r2SCAN predicts that cubic Ba2TiTaO6 (Fm-3m, cubic) (remark: doubtful) has a D(E) averaged from about 0.4 eV below to about 0.4 eV above EF of 0.233 states/eV per atom.